Simulation summary

| Formula | Space group | System | Theory | Remark | N(E) within ~0.2 eV of E$_{F}$ [states/eV per atom] |
|---|---|---|---|---|---|
| NbLiSe$_{3}$ | R-3c, rhombohedral | at 16 GPa | DFT-r2SCAN | doubtful | 0.115 |